Simulation summary

According to PBE, monoclinic Y$_{3}$Sc$_{2}$InN$_{6}$ (#6) has a hole mass (harmonic mean over directions) of 0.444 m_e.
At the PET-OMAD-S (machine-learned potential) level, Mg2ZnSe2S (Cmc21) shows a formation energy of -1.09 eV/atom.
According to LDA, CsTlBrF2 (Imm2) (+2% uniaxial strain along [001]) has a volume of 25.2 Å³/atom.
At the r²SCAN level, Cu2CdSnTe4 (I-42m) (+2.4% biaxial strain in the (001) plane) shows a volume of 30.6 Å³/atom.